According to LAK ΔSCF on r2SCAN geometries, a Zn atom (neighbours O at 1.89, 2.06, 2.07, 2.07 and 2.31 Å; nearest metal In at 2.98 Å; 3.09 Å from the defect) at interstitial H (charge +1; as a hydroxyl; nearest metals Zn at 2.3 Å, In at 2.5 Å, Zn at 2.6 Å, Ga at 2.6 Å and Zn at 2.8 Å) in am-InGaZnO4 (remark: not checked against measurements; a learned potential made the glass; without the cell's charged background, about 0.2 eV higher per unit of positive charge) has a Zn 2p XPS binding energy shift vs. the mean over Zn atoms in the defect-free film of 0.46 eV.